We ran HSE on C on O's site near the interface of amorphous Al2O3 on β-Ga2O3(-201) (β-Ga₂O₃, d = 0.8 Å from interface 1) (remark: one site in one model; a metastable level; this method missed its lab check) and found that its charge transition level (CTL) +1/0 with the β-Ga₂O₃ VBM set to zero is 1.82 eV.

We ran HISS on an O vacancy near the interface of amorphous SiO2 on β-Ga2O3(-201) (3.0 Å into the β-Ga2O3 from interface 2, at a site bonded to 4 Ga) (remark: one site in one model; a metastable level in HSE06; the same calculation in HSE06 missed its lab check) and found that its charge transition level (CTL) +1/0 with the β-Ga₂O₃ VBM set to zero is 3.22 eV.